compound; space group; functional; remark; residual resistivity per at.% excess Ni in the dilute limit, with Si vacancies as the compensating defect [uOhm cm]
NiSi; Pnma; RPBE + defect scattering theory; "not checked against measurements; this defect holds the excess only below a site fraction of about 5e-08 at 400 °C"; 25.6
Ni1 Si2; Fm-3m; PBEsol + defect scattering theory; "not checked against measurements; this defect holds the excess only below a site fraction of about 7e-06 at 400 °C; the real crystal may never be dilute in its defects"; 36.9